## monoclinic indium(II) selenide (#12)
r2SCANh results
calculated band gap Eg: 2.0 eV
experimental value: InSe (rhombohedral, R3m): band gap 1.32 eV (indirect)

## monoclinic AuSi4Sb2 (#12), under biaxial strain of -2% in the (001) plane
r2SCAN+SOC results
electronic density of states near the Fermi level (within about 0.2 eV): 0.261 states/eV per atom

## Bi7SbTe12 (Pm)
HSE12 results
calculated direct band gap: 1.120 eV

## monoclinic WMoSSe3 (#11), under 1.5 GPa
vdW-DF2 results
volume: 22 Å^3/atom

## Mg5Y3 (I4/mmm), on the lattice of Mg5Sc3
SOGGA11 results
calculated band gap Eg: 0.0 eV

## trigonal ordered Si1.5Sn0.5C (#156), under 4 GPa
r2SCAN-L results
electronic density of states near the Fermi level (within about 0.4 eV): 0.113 states/eV per atom

## orthorhombic Nb6AlGaC2 (#38)
PET-OMat-S (machine-learned potential) results
volume: 15 Å^3/atom

## Cd2Hg2ZnTe5 (I-4m2)
r²SCAN results
hole effective mass mh* harmonically averaged over directions: 0.112 m0